{"formula": "AuI", "sg": "C2/m", "case": "free-standing 2D crystal, 1L nanosheet", "xc": "MS0", "electron affinity [eV]": 3.22}
{"formula": "(010) SrS3 surface", "sg": "Aea2", "case": "4.0 Å slab", "xc": "DFT (LDA)", "electron affinity [eV]": 3.42}
{"formula": "(001) YS2 surface", "sg": "P2_1/c", "case": "3.9 Å slab", "xc": "DFT-PBEsol", "electron affinity [eV]": 3.80}
{"formula": "CuB2C8N8", "sg": "C2/m", "case": "free-standing 2D crystal, N = 2 layers", "xc": "r2SCAN+D3(BJ)-ATM", "electron affinity [eV]": 7.55}
{"formula": "(001) CsC2N5 surface", "sg": "C2/c", "case": "9.0 Å slab", "xc": "DFT-HSE06", "electron affinity [eV]": 1.44}
{"formula": "Cd5S2Se3", "sg": "Imm2", "case": "(100) surface, 6.3 Å film", "xc": "DFT (LDA)", "electron affinity [eV]": 4.47}
{"formula": "CoPTe", "sg": "P213", "case": "(001) surface, 8.6 Å film", "xc": "mTASK", "electron affinity [eV]": 4.25}
{"formula": "BaCaAu2As2", "sg": "P-3m1", "case": "(11-20) surface, 6.7 Å film", "xc": "HSEsol+SOC", "electron affinity [eV]": 3.83}
{"formula": "Sn2Zr2S7Se", "sg": "Pm", "case": "free-standing 2D crystal, N = 2 layers", "xc": "vdW-DF2", "remark": "doubtful", "electron affinity [eV]": 6.47}
{"formula": "Cr2MnO8", "sg": "P-3", "case": "free-standing 2D crystal, 1L nanosheet", "xc": "DFT (LDA)", "electron affinity [eV]": 7.33}
{"formula": "(110) AlAgO2 surface", "sg": "I-42d", "case": "10.5 Å slab", "xc": "TASK", "electron affinity [eV]": 3.60}
{"formula": "TaScO4", "sg": "P2/m", "case": "free-standing 2D crystal, N = 3 layers", "xc": "TASK", "electron affinity [eV]": 3.64}
{"formula": "MoZnF6", "sg": "C2/m", "case": "free-standing 2D crystal, 1L nanosheet", "xc": "rVV10", "electron affinity [eV]": 6.14}
{"formula": "(100) AlB5N6 surface", "sg": "C2", "case": "7.9 Å slab", "xc": "r2SCAN+rVV10", "electron affinity [eV]": 4.43}
{"formula": "(010) SnPb4Se4Te surface", "sg": "Cm", "case": "6.5 Å slab", "xc": "DFT-r2SCAN", "electron affinity [eV]": 3.91}
{"formula": "Sn3TiS3Se5", "sg": "Pm", "case": "free-standing 2D crystal, 1L nanosheet", "xc": "rVV10", "remark": "doubtful", "electron affinity [eV]": 6.04}